Simulation summary

r2SCAN+rVV10 predicts that the etch step (*O)3Si(OH) + HCl(g) → (*O)3SiCl + H2O(g) (HCl replacing OH) on α-quartz SiO2(10-10) with 7.6 vicinal silanols per nm² (1.31 nm² cell) (remark: so low a frequency is only rough) has a lower limit of the transition-state imaginary vibrational frequency of 60 cm-1.